Compound; Symmetry; System; Functional; Result
Ta4Ti2N3; C2/m, No. 12; -; MACE-MPA-0 (machine-learned potential); ΔHf -1.08 eV/atom
TaWN2; Pmm2, No. 25; ordered, space group Pmm2, 17% unlike pairs; PET-MAD-S 1.6 (machine-learned potential); E − E(Pmm2 order, 33% unlike pairs) -1.457 meV per atom